RbNaPu2Cl8 in P2/m; r2SCAN+rVV10 shifted to the HSE06 gap; photon energy at which the direct absorption coefficient reaches 1 μm⁻¹ 4.40 eV; theoretical E_onset − E_g 0.76 eV; photon energy at which the direct absorption coefficient reaches 10 μm⁻¹ 6.12 eV; optical absorption coefficient for vertical transitions at a wavelength of 589 nm 0.00 per μm; theoretical maximum power conversion efficiency of a 0.5 μm thick solar cell from direct absorption 0.0 %
cobalt tetrafluoroborate (Co(BF4)2) in C2/c; r2SCAN+U+rVV10 shifted to the HSE06 gap; photon energy at which the direct absorption coefficient reaches 1 μm⁻¹ 6.06 eV; theoretical E_onset − E_g 0.56 eV; photon energy at which the direct absorption coefficient reaches 10 μm⁻¹ 7.73 eV; optical absorption coefficient for vertical transitions at a wavelength of 589 nm 0.00 per μm; theoretical maximum power conversion efficiency of a 0.5 μm thick solar cell from direct absorption 0.0 %
potassium silver hydride K3AgH4 in Imm2; r2SCAN shifted to the HSE06 gap; photon energy at which the direct absorption coefficient reaches 1 μm⁻¹ 3.10 eV; theoretical E_onset − E_g 0.07 eV; photon energy at which the direct absorption coefficient reaches 10 μm⁻¹ 3.54 eV; optical absorption coefficient for vertical transitions at a wavelength of 589 nm 0.00 per μm; theoretical maximum power conversion efficiency of a 0.5 μm thick solar cell from direct absorption 3.4 %
BaSi2O4(OH)2·2H2O in P21/c; r2SCAN shifted to the HSE06 gap; photon energy at which the direct absorption coefficient reaches 1 μm⁻¹ 7.41 eV; theoretical E_onset − E_g 0.39 eV; photon energy at which the direct absorption coefficient reaches 10 μm⁻¹ 8.55 eV; optical absorption coefficient for vertical transitions at a wavelength of 589 nm 0.00 per μm; theoretical maximum power conversion efficiency of a 0.5 μm thick solar cell from direct absorption 0.0 %